Computed values

At the r2SCAN+rVV10 level, Ag2CdSnSeS3 (Pc) shows an enthalpy of formation of -0.43 eV per atom. At the r²SCAN level, Co2Al2Si (cobalt aluminum silicide) (P-3m1, no. 164) shows an enthalpy of formation of -0.45 eV per atom. According to r²SCAN, Fe7Pd6 (Pbam) has an enthalpy of formation of -0.05 eV per atom. According to r²SCAN, Ba3NiO4 (barium nickel oxide) (R-3c, no. 167) has an enthalpy of formation of -2.37 eV per atom. According to r²SCAN, intermetallic NbCu (Cmcm, no. 63) has an enthalpy of formation of 0.06 eV per atom. According to r2SCAN+rVV10, Sr2NbN3 (C2/c) has an enthalpy of formation of -1.34 eV per atom. At the r²SCAN level, Li2HgSiSe4 (I-42m) shows an enthalpy of formation of -0.84 eV per atom. At the HSE level, double perovskite Ba2InSbO6 shows an enthalpy of formation of -2.20 eV per atom.